First-principles data

* BH3(ads) on Mo(110) precovered with cyclopentadienyl (Cp) groups at 2.3 per nm², simulation cell of 1.75 nm² in the surface plane: rev-vdW-DF2 minimum adsorbate–surface B–Mo distance 2.31 Å, minimum adsorbate–surface H–Mo distance 1.99 Å, longest B-H bond length in the adsorbate 1.29 Å